Calculated properties

Compound	Space group	Functional	Result
Pb3Se2Cl2	#12	r²SCAN+rVV10	dNN(Pb–Se) 2.86 angstrom; dNN(Pb–Cl) 2.88 angstrom
KSbS2	P2/c	r²SCAN+rVV10	dNN(Sb–S) 2.43 angstrom; dNN(K–S) 3.14 angstrom
FeBaSi	#63	r²SCAN+rVV10	dNN(Fe–Si) 2.32 angstrom; dNN(Ba–Fe) 3.37 angstrom
Cs2NbBr2Cl4	I4/mmm	r²SCAN+rVV10	dNN(Nb–Cl) 2.42 angstrom; dNN(Nb–Br) 2.60 angstrom; dNN(Cs–Cl) 3.68 angstrom
Co4Ca3As4	#217	r2SCAN	dNN(Co–As) 2.30 angstrom; dNN(Ca–As) 2.97 angstrom
Cu3PdSr3	#12	r2SCAN	shortest Cu–Cu bond length 2.39 angstrom; dNN(Pd–Cu) 2.55 angstrom; dNN(Sr–Cu) 3.08 angstrom
Pb3HgI6Br2	C2/m	r²SCAN+rVV10	dNN(Hg–I) 2.98 angstrom; dNN(Pb–Br) 3.04 angstrom
Hf2Ce5O12	#12	r²SCAN+U	dNN(Hf–O) 2.05 angstrom; dNN(Ce–O) 2.38 angstrom
ZrPuF6	#166	r²SCAN+U	dNN(Zr–F) 2.03 angstrom; dNN(Pu–F) 2.44 angstrom
Cs3AsS4	#217	r²SCAN+rVV10	dNN(As–S) 2.19 angstrom; dNN(Cs–S) 3.38 angstrom
NbTaPbO6	#163	r2SCAN	dNN(Nb–O) 1.99 angstrom; dNN(Ta–O) 1.99 angstrom; dNN(Pb–O) 2.57 angstrom
NbHfSc14	#38	r2SCAN	dNN(Sc–Nb) 3.11 angstrom; dNN(Sc–Hf) 3.14 angstrom; shortest Sc–Sc bond length 3.14 angstrom
In5Fe2Zr4	#10	r2SCAN	shortest Fe–Fe bond length 2.53 angstrom; dNN(Zr–Fe) 2.61 angstrom; dNN(Fe–In) 2.81 angstrom; shortest In–In bond length 2.98 angstrom
Sr8Ag2P	C2/m	r²SCAN+rVV10	shortest Ag–Ag bond length 2.87 angstrom; dNN(Sr–P) 2.94 angstrom; dNN(Sr–Ag) 3.19 angstrom
CdAgMgY	#216	r2SCAN	dNN(Mg–Ag) 3.06 angstrom; dNN(Mg–Cd) 3.06 angstrom; dNN(Y–Ag) 3.06 angstrom
AuPuP2O8	#12	r2SCAN	dNN(P–O) 1.53 angstrom; dNN(Au–O) 1.93 angstrom; dNN(Pu–O) 2.21 angstrom
MgPbTl2Br6	#14	r²SCAN+rVV10	dNN(Mg–Br) 2.67 angstrom; dNN(Pb–Br) 2.99 angstrom; dNN(Tl–Br) 3.26 angstrom
ZnAuPdHf	#216	r2SCAN	dNN(Hf–Au) 2.79 angstrom; dNN(Hf–Pd) 2.79 angstrom; dNN(Pd–Zn) 2.79 angstrom
Co3VNb2	#194	r2SCAN	shortest Co–Co bond length 2.37 angstrom; dNN(V–Co) 2.40 angstrom; dNN(Nb–Co) 2.76 angstrom
ZrScLa2As4	#10	r2SCAN	dNN(Zr–As) 2.79 angstrom; dNN(Sc–As) 2.80 angstrom; dNN(La–As) 3.02 angstrom
Pt2Nb3Ta3	#155	r2SCAN	dNN(Ta–Nb) 2.58 angstrom; dNN(Ta–Pt) 2.85 angstrom
Ga9Pd2Y3	#71	r2SCAN	shortest Ga–Ga bond length 2.51 angstrom; dNN(Pd–Ga) 2.58 angstrom; dNN(Y–Ga) 3.06 angstrom; dNN(Y–Pd) 3.06 angstrom
AgRh2Sc6	#71	r2SCAN	dNN(Sc–Rh) 2.56 angstrom; dNN(Sc–Ag) 2.91 angstrom
CuRh2Ni	#119	r2SCAN	dNN(Ni–Rh) 2.58 angstrom; dNN(Rh–Cu) 2.58 angstrom